Simulation summary

LaCu5Al7 (Imm2) was studied in DFT-r2SCAN, where its states at the Fermi level per eV per atom of its element (La 5d) equals 0.54, its states at the Fermi level per eV per atom of its element (La 4f) equals 0.090, its states at the Fermi level per eV per atom of its element (Cu 3d) equals 0.071 and its states at the Fermi level per eV per atom of its element (Al 3p) equals 0.21. Within DFT-r2SCAN, ZrTiAl2 (P4/mmm) is found to have a states at the Fermi level per eV per atom of its element (Zr 4d) of 0.69, a states at the Fermi level per eV per atom of its element (Ti 3d) of 0.76 and a states at the Fermi level per eV per atom of its element (Al 3p) of 0.16. Nb2CSb2 (R-3m) was studied in r2SCAN+rVV10, where its states at the Fermi level per eV per atom of its element (Nb 4d) equals 0.68, its states at the Fermi level per eV per atom of its element (C 2p) equals 0.084, its states at the Fermi level per eV per atom of its element (Sb 5s) equals 0.018 and its states at the Fermi level per eV per atom of its element (Sb 5p) equals 0.35. Tl3Ba2NpTe6 (C2/m) was studied in r2SCAN+rVV10, where its states at the Fermi level per eV per atom of its element (Tl 6s) equals 0.34, its states at the Fermi level per eV per atom of its element (Tl 6p) equals 0.045, its states at the Fermi level per eV per atom of its element (Ba 5d) equals 0.15, its states at the Fermi level per eV per atom of its element (Np 6d) equals 0.12, its states at the Fermi level per eV per atom of its element (Np 5f) equals 0.95 and its states at the Fermi level per eV per atom of its element (Te 5s) equals 0.008. ScRhAuZn (F-43m) was studied in DFT-r2SCAN, where its states at the Fermi level per eV per atom of its element (Sc 3d) equals 0.59, its states at the Fermi level per eV per atom of its element (Rh 4d) equals 0.70, its states at the Fermi level per eV per atom of its element (Au 5d) equals 0.12 and its states at the Fermi level per eV per atom of its element (Zn 3d) equals 0.007. PaCuGeO (P4/nmm) was studied in DFT-r2SCAN, where its states at the Fermi level per eV per atom of its element (Pa 6d) equals 0.078, its states at the Fermi level per eV per atom of its element (Pa 5f) equals 0.66, its states at the Fermi level per eV per atom of its element (Cu 3d) equals 0.041, its states at the Fermi level per eV per atom of its element (Ge 4s) equals 0.002, its states at the Fermi level per eV per atom of its element (Ge 4p) equals 0.072 and its states at the Fermi level per eV per atom of its element (O 2p) equals 0.005. Within DFT-r2SCAN, GdMnSi (P4/nmm) is found to have a states at the Fermi level per eV per atom of its element (Gd 5d) of 0.38, a states at the Fermi level per eV per atom of its element (Gd 4f) of 0.023, a states at the Fermi level per eV per atom of its element (Mn 3d) of 0.50 and a states at the Fermi level per eV per atom of its element (Si 3p) of 0.078. ScHf3C2Se2 (P3m1) was studied in DFT-r2SCAN, where its states at the Fermi level per eV per atom of its element (Sc 3d) equals 0.62, its states at the Fermi level per eV per atom of its element (Hf 5d) equals 0.53, its states at the Fermi level per eV per atom of its element (C 2p) equals 0.065 and its states at the Fermi level per eV per atom of its element (Se 4p) equals 0.052. Within DFT-r2SCAN, Ti6MnCo5 (Immm) is found to have a states at the Fermi level per eV per atom of its element (Ti 3d) of 0.64, a states at the Fermi level per eV per atom of its element (Mn 3d) of 0.39 and a states at the Fermi level per eV per atom of its element (Co 3d) of 0.23. Within DFT-r2SCAN, AuSnNb2S4 (P-3m1) is found to have a states at the Fermi level per eV per atom of its element (Au 5d) of 0.011, a states at the Fermi level per eV per atom of its element (Sn 5s) of 0.089, a states at the Fermi level per eV per atom of its element (Sn 5p) of 0.27, a states at the Fermi level per eV per atom of its element (Nb 4d) of 0.52 and a states at the Fermi level per eV per atom of its element (S 3p) of 0.068. Within DFT-r2SCAN, Sc2PtCu (P4/mmm) is found to have a states at the Fermi level per eV per atom of its element (Sc 3d) of 0.72, a states at the Fermi level per eV per atom of its element (Pt 5d) of 0.19 and a states at the Fermi level per eV per atom of its element (Cu 3d) of 0.14. AmTa4O11 (P6322) was studied in DFT-r2SCAN, where its states at the Fermi level per eV per atom of its element (Am 6d) equals 0.043, its states at the Fermi level per eV per atom of its element (Am 5f) equals 3.16, its states at the Fermi level per eV per atom of its element (Ta 5d) equals 0.52 and its states at the Fermi level per eV per atom of its element (O 2p) equals 0.035. La2Mg15In2 (R-3m) was studied in DFT-r2SCAN, where its states at the Fermi level per eV per atom of its element (La 5d) equals 0.80, its states at the Fermi level per eV per atom of its element (La 4f) equals 0.11, its states at the Fermi level per eV per atom of its element (In 5s) equals 0.038 and its states at the Fermi level per eV per atom of its element (In 5p) equals 0.29. La4Ni2Cu (Cc) was studied in DFT-r2SCAN, where its states at the Fermi level per eV per atom of its element (La 5d) equals 0.94, its states at the Fermi level per eV per atom of its element (La 4f) equals 0.095, its states at the Fermi level per eV per atom of its element (Ni 3d) equals 0.26 and its states at the Fermi level per eV per atom of its element (Cu 3d) equals 0.083. V6WMo (Amm2) was studied in DFT-r2SCAN, where its states at the Fermi level per eV per atom of its element (V 3d) equals 1.13, its states at the Fermi level per eV per atom of its element (W 5d) equals 0.43 and its states at the Fermi level per eV per atom of its element (Mo 4d) equals 0.42. Sr2GaSnBi (Pmmn) was studied in r2SCAN+rVV10, where its states at the Fermi level per eV per atom of its element (Bi 6p) equals 0.25. Ba2Zn4In3Ge (P-4m2) was studied in DFT-r2SCAN, where its states at the Fermi level per eV per atom of its element (Ba 5d) equals 0.57, its states at the Fermi level per eV per atom of its element (Zn 3d) equals 0.013, its states at the Fermi level per eV per atom of its element (In 5s) equals 0.064, its states at the Fermi level per eV per atom of its element (In 5p) equals 0.61, its states at the Fermi level per eV per atom of its element (Ge 4s) equals 0.062 and its states at the Fermi level per eV per atom of its element (Ge 4p) equals 0.55. Pd3Cu2Sn (Cmmm) was studied in DFT-r2SCAN, where its states at the Fermi level per eV per atom of its element (Pd 4d) equals 0.23, its states at the Fermi level per eV per atom of its element (Cu 3d) equals 0.12, its states at the Fermi level per eV per atom of its element (Sn 5s) equals 0.091 and its states at the Fermi level per eV per atom of its element (Sn 5p) equals 0.38. Within DFT-r2SCAN, Ba2ZnSn2 (C2/m) is found to have a states at the Fermi level per eV per atom of its element (Ba 5d) of 0.71, a states at the Fermi level per eV per atom of its element (Zn 3d) of 0.005, a states at the Fermi level per eV per atom of its element (Sn 5s) of 0.024 and a states at the Fermi level per eV per atom of its element (Sn 5p) of 0.27. Within DFT-r2SCAN, MgAg2 (Cmcm) is found to have a states at the Fermi level per eV per atom of its element (Ag 4d) of 0.031. Y11Co4In9 (Cmmm) was studied in DFT-r2SCAN, where its states at the Fermi level per eV per atom of its element (Y 4d) equals 0.61, its states at the Fermi level per eV per atom of its element (Co 3d) equals 0.33, its states at the Fermi level per eV per atom of its element (In 5s) equals 0.032 and its states at the Fermi level per eV per atom of its element (In 5p) equals 0.28. Within DFT-r2SCAN, Mg2NiSi (P6_3/mmc) is found to have a states at the Fermi level per eV per atom of its element (Ni 3d) of 0.45 and a states at the Fermi level per eV per atom of its element (Si 3p) of 0.51. Within r2SCAN+U, MnTi3(PO4)6 (R3) is found to have a states at the Fermi level per eV per atom of its element (Mn 3d) of 0.032, a states at the Fermi level per eV per atom of its element (Ti 3d) of 0.018, a states at the Fermi level per eV per atom of its element (P 3p) of 0.003 and a states at the Fermi level per eV per atom of its element (O 2p) of 0.35. Within DFT-r2SCAN, Ta4GeC2S (P-6m2) is found to have a states at the Fermi level per eV per atom of its element (Ta 5d) of 0.58, a states at the Fermi level per eV per atom of its element (Ge 4s) of 0.020, a states at the Fermi level per eV per atom of its element (Ge 4p) of 0.27, a states at the Fermi level per eV per atom of its element (C 2p) of 0.083 and a states at the Fermi level per eV per atom of its element (S 3p) of 0.12.